Within ωB97X-D3(BJ), the gas-phase reaction Hf(MeCp)2(CH3)2 + SiF(OH)(OSiH3)2 → Hf(OSiF(OSiH3)2)(MeCp)(CH3)2 + MeCpH (second reactant: a molecular model of a silanol beside a fluoride; surface modeled: silica; MeCpH: 1-methylcyclopentadiene) is found to have a length of the hydrogen–oxygen bond that reacts in the second reactant of 0.96 Å and a Mayer bond index for the H-O bond that reacts in the second reactant of 0.93.
the transition state of the gas-phase protolysis Rh(hfac)(CO)2 + (CH3)2NNH2 → Rh(CH3N(CH3)NH)(CO)2 + Hhfac (singlet path, step 1 of 2; Hhfac: hexafluoroacetylacetone (enol), hfac: hexafluoroacetylacetonate) was studied in ωB97X-D3(BJ), where its distance between the H and O atoms that become bonded in the reaction equals 2.01 Å and its MBO(H–O) for the bond formed during the reaction equals 0.03.